Computed values

| formula | symmetry | functional | ΔH$_{f}$ [eV/atom] |
|---|---|---|---|
| Ag$_{3}$Ta$_{3}$O$_{6}$(BO$_{3}$)$_{2}$ | P-62m | DFT-r2SCAN | -2.3 |
| BaHgS$_{2}$ | R-3m | r2SCAN+rVV10 | -1.3 |
| Cu$_{9}$P$_{4}$ | Pm-3m | DFT-r2SCAN | -0.1 |
| Zr$_{2}$CuSb$_{3}$ | P-4m2 | r2SCAN+rVV10 | -0.5 |